Computed values

freestanding Hf0.5Zr0.5O2 membrane with (111) faces and 5 cation layers, derived from the polar oIII polymorph (Pca2_1), P ∥ c, alt. Hf/Zr planes, F⁻ ads. on (+) face, O swapped for F on (−) face, 2 each per 45 Å²
functional: r2SCAN+rVV10
remark: not checked against measurements; includes the effect of the field from its faces' net charge; it may have no barrier to the lower form; only metastable
excess stress per face along the cell's 7.14 Å edge (positive if tensile): 4.25 N/m
excess stress per face perpendicular to the cell's 7.14 Å edge (positive if tensile): 2.64 N/m
magnitude of the shear excess stress per face along the cell's 7.14 Å edge: 1.51 N/m